CsAu (Pm-3m), -3.6% uniaxial strain along [001] by MACE-MPA-0 (machine-learned potential) → energy relative to the unstrained cell 2.836 meV/atom, uniaxial stress, positive in tension -0.608 GPa
GaAlPSb (Pmm2, no. 25), ε_[010] = -1.2%, uniaxial by PBE+D3(BJ) → energy relative to the unstrained cell 1.172 meV/atom, uniaxial stress, positive in tension -1.292 GPa
B2 MgAg, +2.4% biaxial strain parallel to (110) by DFT (PBE) (remark: doubtful) → energy relative to the unstrained cell 7.803 meV/atom
NbSiAs (P4/nmm), +1% biaxial strain in the (001) plane by DFT (PBEsol) → energy relative to the unstrained cell 3.589 meV/atom, mean in-plane stress, positive in tension 3.408 GPa
B3 BeS, ε_[110] = +0.5%, uniaxial by rSCAN → energy relative to the unstrained cell 0.177 meV/atom, uniaxial stress, positive in tension 0.872 GPa
fluorite-type SrCl2 (Fm-3m), +3% biaxial strain in the (001) plane by PBE+D3(BJ) → energy relative to the unstrained cell 12.00 meV/atom, mean in-plane stress, positive in tension 2.199 GPa
w-AlN, biaxially strained by +2% in the (0001) plane, cell otherwise fixed by MEAM (force field) → energy relative to the unstrained cell 13.16 meV/atom, mean in-plane stress, positive in tension 9.546 GPa
AlB2-type VB2 (P6/mmm, no. 191), [0001], [11-20] shear strain component = +6.75% by MACE-MPA-0 (machine-learned potential) → energy relative to the unstrained cell 28.88 meV/atom, shear stress 17.68 GPa
Al2PAs (P3m1, no. 156), biaxially strained by +3.6% in the (0001) plane, cell otherwise fixed by DFT (PBEsol) → energy relative to the unstrained cell 31.43 meV/atom, mean in-plane stress, positive in tension 6.013 GPa
AlBPSb (P3m1, no. 156), +2.4% strain along the [0001] axis, no transverse cell relaxation by MACE-MPA-0 (machine-learned potential) → energy relative to the unstrained cell 5.755 meV/atom, uniaxial stress, positive in tension 3.750 GPa
B3N2P (I-4m2, no. 119), biaxially strained by +2% in the (100) plane, cell otherwise fixed by GFN1-xTB (tight binding) → energy relative to the unstrained cell 13.53 meV/atom, mean in-plane stress, positive in tension 13.31 GPa
K2PdBr4 (P4/mmm), +2% uniaxial strain along [001] by DFT (r2SCAN) → energy relative to the unstrained cell 0.706 meV/atom, uniaxial stress, positive in tension 0.374 GPa
Sn2GeSi (P-4m2, no. 115), ε_[001] = +1%, uniaxial by GFN1-xTB (tight binding) → energy relative to the unstrained cell 0.373 meV/atom, uniaxial stress, positive in tension 0.406 GPa
Ga2AlNAs2 (I-4m2, no. 119), +2% biaxial strain parallel to (001) by PET-OMAD-S+D3(BJ) (machine-learned potential) → energy relative to the unstrained cell 5.688 meV/atom, mean in-plane stress, positive in tension 2.673 GPa
SnGeSi4 (I-4m2, no. 119), +3% biaxial strain parallel to (001) by GFN1-xTB (tight binding) → energy relative to the unstrained cell 12.59 meV/atom, mean in-plane stress, positive in tension 2.744 GPa
zinc-blende AlAs (F-43m, no. 216), ε_[110] = -3%, uniaxial by GFN1-xTB (tight binding) → energy relative to the unstrained cell 5.113 meV/atom, uniaxial stress, positive in tension -2.584 GPa
body-centered cubic Nb, +1.5% biaxial strain parallel to (001) by LAK (remark: doubtful) → energy relative to the unstrained cell 5.733 meV/atom
zinc-blende BeSe (F-43m), -1.2% uniaxial strain along [110] by SCAN → energy relative to the unstrained cell 1.169 meV/atom, uniaxial stress, positive in tension -1.788 GPa
SnSi3 (Fmm2, no. 42), -0.5% biaxial strain parallel to (001) by DFT-LDA → energy relative to the unstrained cell 0.469 meV/atom, mean in-plane stress, positive in tension -0.617 GPa
NaNO2 (Imm2, no. 44), +1% biaxial strain parallel to (010) by DFT (PBEsol) → energy relative to the unstrained cell 0.100 meV/atom, mean in-plane stress, positive in tension 0.488 GPa
BN (F-43m, no. 216), ε_[110] = +3%, uniaxial by DFT (PBE) → energy relative to the unstrained cell 13.38 meV/atom, uniaxial stress, positive in tension 24.02 GPa
B19 WIr, biaxially strained by +1.5% in the (001) plane, cell otherwise fixed by PET-OMat-S (machine-learned potential) → energy relative to the unstrained cell 15.75 meV/atom, mean in-plane stress, positive in tension 10.79 GPa
SiC (P3m1, no. 156), ε_[1-100] = -1%, uniaxial by PET-OMAD-S (machine-learned potential) → energy relative to the unstrained cell 1.368 meV/atom, uniaxial stress, positive in tension -4.181 GPa
rhombohedral KNbO3, biaxially strained by -2.25% in the (0001) plane, cell otherwise fixed by DFT (PBEsol) → energy relative to the unstrained cell 16.00 meV/atom, mean in-plane stress, positive in tension -9.099 GPa